DFT results

Crystal; Symmetry; System; Method; Electron effective mass m* [m₀]
SnSi7C8; No. 160; (0001) plane strained biaxially by +1%; PBE+D3; 0.43
Al4Ga4P7As; No. 156; +1% axial strain in the [0001] direction; GLLB-SC; 0.33